Calculated properties

compound, symmetry, case, functional, remark, result
B4C, "Cm, monoclinic", argon interstitial (Ar_i), DD-RSH-CAM, the carriers may be the host's own; a lower state may be missing; the guest may have taken a host atom's site; this method missed its lab check, transition level above valence band (+2/0) 1.59 eV; transition level below conduction band (+2/0) 2.43 eV; transition level above valence band (0/-2) 3.07 eV; transition level below conduction band (0/-2) 0.94 eV
4H-SiC, -, "substitutional boron on the carbon site complexed with substitutional germanium on the silicon site (B_C–Ge_Si), most stable geometry for each charge state", r2SCAN, not checked against measurements, transition level above valence band (0/-1) 0.45 eV; pressure coefficient of the transition level's height above the valence band (0/-1) 3 meV/GPa; pressure coefficient of the transition level's depth below the conduction band (0/-1) -1 meV/GPa
cubic Sc2O3, Ia-3, "Zr on Sc's site next to interstitial H, in its lowest form at each charge", r2SCAN, the pair may not be bound; not checked against measurements, transition level above valence band (+2/0) 2.63 eV; pressure coefficient of the transition level's height above the valence band (+2/0) -4 meV/GPa; pressure coefficient of the transition level's depth below the conduction band (+2/0) 12 meV/GPa
rhombohedral Bi2Se3, R-3m, interstitial B, DD-RSH-CAM + a hydrogenic model with r²SCAN's band mass, "a lower state may be missing; spin-orbit coupling matters here, and is left out; this method missed its lab check", transition level above valence band (+1/0) 0.75 eV; transition level below conduction band (+1/0) 0.00 eV
Ni_Mo+V_S defect complex in free-standing 2H-MoS2 single layer, -, -, dielectric-dependent range-separated hybrid r²SCAN, such values missed their lab check, transition level above valence band (+1/0) 0.67 eV; transition level below conduction band (+1/0) 2.08 eV; transition level relative to the vacuum level (+1/0) -5.99 eV; transition level above valence band (0/-1) 1.89 eV; transition level below conduction band (0/-1) 0.86 eV; transition level relative to the vacuum level (0/-1) -4.77 eV
ZrSiO4, I41/amd, Pt on Si's site, r²SCAN with HSE06 band edges, "spin-orbit coupling matters here, and is left out; less sure for a partly filled d or f shell; the host's gap may be too narrow", transition level above valence band (-1/-2) 3.97 eV; transition level below conduction band (-1/-2) 2.48 eV
zinc-blende InP, "F-43m, cubic", "substitutional platinum on the indium site (Pt_In), spin magnetic moments of 2 and 3 μB in charge states +1 and 0, respectively", HSE06, the spin is unsure, transition level above valence band (+1/0) 0.29 eV; transition level below conduction band (+1/0) 1.06 eV
zinc-blende SiGe, -, "copper interstitial (Cu_i), alloy with ordered site occupancy, spin-only moment 0 μ_B at charge state +1, 1 μ_B at charge state 0", HSE06, -, transition level above valence band (+1/0) 0.91 eV; transition level below conduction band (+1/0) 0.18 eV
Ag substituting for Mo in free-standing monolayer 2H-MoTe2, -, -, r²SCAN+rVV10 + spin-orbit coupling, such values missed their lab check, transition level above valence band (+1/0) 0.02 eV; transition level below conduction band (+1/0) 1.01 eV; transition level relative to the vacuum level (+1/0) -4.92 eV; transition level above valence band (0/-1) 0.74 eV; transition level below conduction band (0/-1) 0.29 eV; transition level relative to the vacuum level (0/-1) -4.20 eV
alpha-Al2O3, "R-3c, rhombohedral", "substitutional yttrium on the aluminum site complexed with an oxygen vacancy (Y_Al–V_O), total magnetic moment 0 μB for q = +2 and 1 μB for q = +1, metastable configuration at q = +2", HISS, this method missed its lab check, transition level above valence band (+2/+1) 3.95 eV; transition level below conduction band (+2/+1) 5.50 eV
AlGa7As8, "F-43m, cubic", "substitutional tantalum on the aluminum site (Ta_Al), ordered alloy", DD-RSH-CAM, "spin-orbit coupling matters here, and is left out; less sure for a partly filled d or f shell; a charge may not be stable", transition level above valence band (+2/+1) 0.19 eV; transition level below conduction band (+2/+1) 1.52 eV
baddeleyite-type HfO2, -, "substitutional nitrogen on the oxygen site complexed with an oxygen vacancy (N_O–V_O), first O site 3-coordinate by Hf, mean 2.08 Å, second O site 3-coordinate by Hf, mean 2.08 Å, spin-only moments 1 μB (charge +2) and 0 μB (charge +1), charge +1 in a higher-lying local minimum", HSE06, one charge is never the lowest (negative U), transition level above valence band (+2/+1) 1.85 eV; transition level below conduction band (+2/+1) 3.87 eV
cubic GaAs, -, "iron interstitial (Fe_i), total magnetic moment 4 μB for q = +2 and 3 μB for q = +1, metastable configuration at q = +2", DD-r²SCAN, one charge would lose its carrier to a band, transition level above valence band (+2/+1) -0.06 eV; transition level below conduction band (+2/+1) 1.40 eV
cristobalite-like GeSe2, "I-42d, tetragonal", tungsten interstitial (W_i), r²SCAN+rVV10 with HSE06 band edges, "a lower state may be missing; spin-orbit coupling matters here, and is left out; less sure for a partly filled d or f shell; a charge may not be stable", transition level above valence band (0/-1) 1.69 eV; transition level below conduction band (0/-1) 0.69 eV; transition level above valence band (-1/-2) 1.70 eV; transition level below conduction band (-1/-2) 0.68 eV; transition level above valence band (-3/-4) 2.22 eV; transition level below conduction band (-3/-4) 0.16 eV
alpha-quartz SiO2, "P3221, trigonal", "substitutional aluminum on the silicon site complexed with substitutional gallium on the silicon site (Al_Si–Ga_Si), most stable geometry for each charge state", DD-r²SCAN, the pair may not be bound; not checked against measurements, transition level above valence band (-1/-2) 5.30 eV; pressure coefficient of the transition level's height above the valence band (-1/-2) -17 meV/GPa; pressure coefficient of the transition level's depth below the conduction band (-1/-2) 146 meV/GPa
Al2MgO4 spinel, -, titanium interstitial (Ti_i), DD-RSH-CAM, a lower state may be missing; less sure for a partly filled d or f shell; the host's gap may be too wide; this method missed its lab check, transition level above valence band (+1/0) 8.59 eV; transition level below conduction band (+1/0) 0.65 eV; transition level above valence band (0/-2) 8.62 eV; transition level below conduction band (0/-2) 0.62 eV